Mo(CH₂CHCHCH₂)₃ on Mo(110) with 11.4 preadsorbed O atoms per nm², surface cell area 1.75 nm² by rev-vdW-DF2 (remark: the layer has a lower arrangement that the search missed) => shortest C–Mo bond length between adsorbate and surface 2.29 Å, maximum Mo–C bond distance in the adsorbate 2.36 Å, longest intra-adsorbate C-C bond length 1.50 Å